Simulation summary

formula & symmetry & case & functional & theoretical band gap [eV] \\
\hline
Ta$_{5}$Rh$_{4}$Pd & P4/mmm & (101) facet, 5.6 Å slab & HSE & 0.00 \\
ZrTiMn4 & P-3m1 & (10-10) surface, 12.4 Å film & GGA-PBEsol & 0.00 \\
TlAg$_{3}$Al$_{2}$F$_{10}$ & Pmm2 & - & DD-r2SCANH & 5.78 \\
MgGa$_{2}$Se$_{2}$Te$_{2}$ & C2 & - & HSE & 2.34 \\
Hf$_{2}$IrPd & C2/m & (001) facet, 19.9 Å slab & r²SCAN & 0.00 \\
NbWMo2 & F-43m & (110) surface, 4.5 Å film & GGA-PBEsol & 0.00 \\
SrPdSb & P-6m2 & (11-20) surface, 9.1 Å film & HISS+SOC & 0.00 \\
ordered Hf$_{0.5}$Ti$_{0.5}$WO$_{4}$ & Imm2 & (010) facet, 10.2 Å slab & BEEF-vdW & 0.00 \\
monoclinic Pt$_{3}$Si & - & (110) facet, 4.5 Å slab & HISS & 0.00 \\
V$_{8}$Ru & I4/mmm & (110) facet, 6.3 Å slab & HSE & 0.00 \\
ScZr$_{5}$Rh$_{6}$ & Cmmm & (010) facet, 6.9 Å slab & HSE & 0.00 \\
ScCoP & Pnma & (010) surface, 9.3 Å film & HISS & 0.00 \\